DFT results

Formula, Space group, Theory, Magnetic moment [μB per atom]
KSb, "C222_1, orthorhombic", HSEsol, 0.00